Calculated properties

MACE-MPA-0 (machine-learned potential) gives RuIrNi<sub>2</sub>Al<sub>4</sub> (R-3m, No. 166) a lowest optical phonon at the zone centre (negative if imaginary) of 95.87 cm⁻¹.

rVV10 predicts that TaSnPt<sub>2</sub>Se<sub>8</sub> (Pm, No. 6) has a formation energy of -0.4 eV per atom.

HSE06 predicts that ZrPb (Pnma, No. 62) has a calculated band gap of 0.0 eV.

HSE06 predicts that Y<sub>3</sub>RhPd<sub>2</sub>Sn<sub>3</sub> (10-10) (P-62m, No. 189) (13.0 Å thick film) has a calculated band gap of 0.0 eV.